First-principles data

When the surface reaction CH3C(C)CHC(CH3)CH2O(ads) + O(ads) → CH3C(C)CHC(CH3)CHO(ads) + OH(ads) on Ru(10-11) is calculated with optB88-vdW//rev-vdW-DF2 (remark: the same calculation in rev-vdW-DF2 missed its lab check), the transition-state energy relative to the separately adsorbed reactants is 1.51 eV. We ran RPBE//rev-vdW-DF2 on the surface reaction HCOOH(ads) + F(ads) → HCOO(ads) + HF(ads) on Mo(110) (remark: the top lies below the separated reactants or products) and found that its transition-state energy relative to the separately adsorbed reactants is 0.38 eV.